strontium magnesium zinc fluoride (SrMgZn2F8) (space group #65), Ga_Zn, 1 of 8 replaced
functional: MACE-MPA-0 (machine-learned potential)
substitution energy: -0.65 eV

BaSrAgSbO6 (space group #82)
functional: PBEsol+D3(BJ)
V/N: 13.7 A^3/atom

Pd-Au-Cu-Sn compound PdAuCuSn2, (11-20)-oriented film, film thickness ~9 Å, plane indexed on the ordered lattice, Sb replacing the outermost Sn atoms
functional: BEEF-vdW
calculated energy band gap: 0.00 eV

Mg-Y-In compound Mg2YIn3 (space group #65), (100) facet, 9.0 Å thick film
functional: HSE06
calculated energy band gap: 0.00 eV

PtCoO2 (space group R-3m), Ag substituting for Pt, 25% Ag
functional: r²SCAN
density of states N(E) averaged over approximately EF ± 0.4 eV: 0.189 states/eV per atom

Ga2AsSb (space group #31), Si_Ga (next to 1 As and 3 Sb), 1 of 16 replaced
functional: r²SCAN-L
remark: doubtful: it includes the strain energy of another functional's geometry
substitution energy: 1.46 eV

cabriite (Pd2CuSn)
functional: HSEsol+SOC
calculated energy band gap: 0.00 eV

(001) RbSmC2O6 surface (space group #15), 13.3 Å thick film
functional: PBEsol
density of states N(E) averaged over approximately EF ± 0.2 eV: 0.728 states/eV per atom
spin polarisation of the electronic states near the Fermi level: 100 %
maximum spin magnetic moment on a single atom: 5.018 Bohr magnetons

Ca-Zn-Ga compound Ca2ZnGa6 (space group #12), (110) facet, 20.1 Å thick film
functional: HISS
electron work function: 3.30 eV

copper aluminum oxide (CuAl2O4) (space group #227)
functional: AM05
density of states N(E) averaged over approximately EF ± 0.4 eV: 0.488 states/eV per atom
spin polarisation of the electronic states near the Fermi level: -68.56 %
maximum spin magnetic moment on a single atom: 0.624 Bohr magnetons

Sc4Se4TeS (space group #12)
functional: rev-vdW-DF2
E_form: -1.63 eV/atom

A15 Mo3Al (space group #223), Nb_Al, 1 of 8 replaced
functional: r²SCAN
length of lattice vector a: 4.970 Å
doped-site bond distance d_avg, averaged over the 12 nearest neighbours: 2.809 Å
ΔV_atom/V_atom: 1.150 %

Ni-Cu-Al compound NiCuAl3 (space group #160), (11-20) facet, 8.3 Å thick film
functional: mBEEF
density of states N(E) averaged over approximately EF ± 0.2 eV: 0.465 states/eV per atom

(100) Hf2CN surface (space group #129), 6.4 Å thick film
functional: r²SCAN+SOC
electron work function: 3.23 eV

Ba-Rh compound Ba2Rh (space group #164), (11-20) facet, 11.1 Å thick film
functional: HSE06
electron work function: 2.19 eV

Mg12RhIn3 (space group P4/mmm), Pb substituting for In (site 2 of 2), 1 in 6
functional: LAK
density of states N(E) averaged over approximately EF ± 0.4 eV: 0.394 states/eV per atom